Calculated properties

Within HISS, a Se_Si center in diamond cubic Si [No. 227] (N↑ − N↓ equivalent to 1 μB at q = +1 and 0 μB at q = 0) (remark: such values missed their lab check) is found to have a vertical luminescence energy for conduction-band electron capture, initial defect charge +1 of 0.21 eV, an E_abs for electron photoemission to the conduction band from q = 0 (vertical) of 0.25 eV, a vertical emission energy for radiative capture of a hole by the defect in charge state 0 of 1.17 eV and an E_abs for hole photoemission to the valence band from q = +1 (vertical) of 1.21 eV.
Within HSE06, the C_O-H_i associate in monoclinic HfO2 (at the O site with 3 Hf neighbors (average distance 2.08 Å), spin moment 0 μB in the +3 charge state and 1 μB in the +2 charge state, with the +2 charge state in a metastable structure) (remark: it has rearranged away from the named sites; one charge is never the lowest (negative U); the host also self-traps holes; such energies were too low in their lab check) is found to have a vertical emission energy for radiative capture of a hole by the defect in charge state +2 of 3.39 eV.
A Pd_Si center in 4H-SiC (hexagonal Si site, spin moment 0 μB in charge state +2 and 1 μB in charge state +1) was studied in HSE06 (remark: such energies were too low in their lab check), where its vertical luminescence energy for conduction-band electron capture, initial defect charge +2 equals 2.50 eV, its E_abs for electron photoemission to the conduction band from q = +1 (vertical) equals 3.06 eV, its vertical emission energy for radiative capture of a hole by the defect in charge state +1 equals 0.08 eV and its E_abs for hole photoemission to the valence band from q = +2 (vertical) equals 0.64 eV.
A V_C center in C [No. 227] (net magnetization 0 μB (q = 0), 1 μB (q = -1), metastable geometry for q = -1) was studied in HSE06 (remark: the spin is unsure; may be a broken-symmetry spin state; such energies were too low in their lab check), where its vertical luminescence energy for conduction-band electron capture, initial defect charge 0 equals 2.61 eV, its E_abs for electron photoemission to the conduction band from q = -1 (vertical) equals 2.83 eV, its vertical emission energy for radiative capture of a hole by the defect in charge state -1 equals 2.47 eV and its E_abs for hole photoemission to the valence band from q = 0 (vertical) equals 2.69 eV.
A vacancy of O in monoclinic ZrO2 [P21/c] (on the O site with 4 Zr neighbours at a mean 2.21 Å, net spin 0 μB at charge 0 and 1 μB at charge -1) was studied in r2SCAN (remark: the host also self-traps holes; such energies were too low in their lab check), where its vertical emission energy for radiative capture of a hole by the defect in charge state -1 equals 3.53 eV.
Sc on In's site in bixbyite In2O3 [Ia-3] (on the In site with 6 O neighbours at a mean 2.19 Å, net spin 1 μB at charge +1 and 0 μB at charge 0) was studied in DD-r²SCAN (remark: such values missed their lab check), where its vertical luminescence energy for conduction-band electron capture, initial defect charge +1 equals 1.53 eV.
Within HSE06, the V_Ge-F_i associate in diamond-cubic Ge (N↑ − N↓ equivalent to 0 μB at q = +1 and 1 μB at q = 0) (remark: such energies were too low in their lab check) is found to have a vertical luminescence energy for conduction-band electron capture, initial defect charge +1 of 0.58 eV and an E_abs for hole photoemission to the valence band from q = +1 (vertical) of 0.22 eV.
A V_N center in beta-Si3N4 (at the N site with 3 Si neighbors (average distance 1.73 Å), spin moment 0 μB in the +3 charge state and 1 μB in the +2 charge state) was studied in HISS (remark: one charge is never the lowest (negative U); such values missed their lab check), where its vertical luminescence energy for conduction-band electron capture, initial defect charge +3 equals 2.99 eV and its E_abs for hole photoemission to the valence band from q = +3 (vertical) equals 3.64 eV.
Within HISS, an As_O center in α-quartz SiO2 [No. 154] (N↑ − N↓ equivalent to 0 μB at q = +3 and 1 μB at q = +2) (remark: it has rearranged away from the named sites; an unsure charge correction; a lower state was found; such values missed their lab check) is found to have a vertical luminescence energy for conduction-band electron capture, initial defect charge +3 of 4.87 eV, an E_abs for electron photoemission to the conduction band from q = +2 (vertical) of 8.95 eV and an E_abs for hole photoemission to the valence band from q = +3 (vertical) of 4.11 eV.
Within HISS, Co on Hf's site in HfZrO4 [Pc] (net spin 3 μB at charge -2 and 2 μB at charge -3) (remark: a lower electronic state was found; the host also self-traps holes; such values missed their lab check) is found to have a vertical emission energy for radiative capture of a hole by the defect in charge state -3 of 4.99 eV.
An Ir_In center in zincblende InP [No. 216] (N↑ − N↓ equivalent to 1 μB at q = +1 and 2 μB at q = 0) was studied in HISS (remark: the spin is unsure; such values missed their lab check), where its vertical luminescence energy for conduction-band electron capture, initial defect charge +1 equals 0.77 eV, its E_abs for electron photoemission to the conduction band from q = 0 (vertical) equals 1.19 eV, its vertical emission energy for radiative capture of a hole by the defect in charge state 0 equals 0.54 eV and its E_abs for hole photoemission to the valence band from q = +1 (vertical) equals 0.96 eV.
A C_i center in beta-Ga2O3 [No. 12] (net magnetization 0 μB (q = 0), 1 μB (q = -1), metastable geometry for q = 0) was studied in DD-r²SCAN (remark: a lower electronic state was found; the host also self-traps holes; such values missed their lab check), where its vertical emission energy for radiative capture of a hole by the defect in charge state -1 equals 2.47 eV.
Within DD-r²SCAN, a Sr_Ga center in wurtzite GaN (N↑ − N↓ equivalent to 2 μB at q = +1 and 1 μB at q = 0) (remark: such values missed their lab check) is found to have a vertical luminescence energy for conduction-band electron capture, initial defect charge +1 of 2.47 eV and an E_abs for hole photoemission to the valence band from q = +1 (vertical) of 1.22 eV.
Within HISS, N on Al's site in wurtzite AlN [P63mc] (net spin 0 μB at charge 0 and 1 μB at charge -1, in a metastable form at charge 0) (remark: a lower electronic state was found; such values missed their lab check) is found to have a vertical luminescence energy for conduction-band electron capture, initial defect charge 0 of 2.52 eV, an E_abs for electron photoemission to the conduction band from q = -1 (vertical) of 5.17 eV, a vertical emission energy for radiative capture of a hole by the defect in charge state -1 of 1.44 eV and an E_abs for hole photoemission to the valence band from q = 0 (vertical) of 4.10 eV.